Simulation summary

- tetragonal CoNi₆Al (P4/mmm), transition: Curie: r2SCAN linear response, Monte Carlo Curie temperature by linear response 872 K
- cubic Fe₃Si (Fm3̄m), transition: Curie: r2SCAN linear response, Monte Carlo Curie temperature by linear response 1089 K; vs experimental value: Curie temperature 808 K (Cu2MnAl type)
- monoclinic Fe₄AlGe (C2/m), transition: Curie: r2SCAN linear response, Monte Carlo Curie temperature by linear response 1280 K
- cubic Mn₃Co₈Si₅ (Pm3̄m), transition: Curie: r2SCAN linear response, Monte Carlo Curie temperature by linear response 1148 K
- Fe2Pt (I41/amd), transition: Curie: r2SCAN linear response, Monte Carlo Curie temperature by linear response 1128 K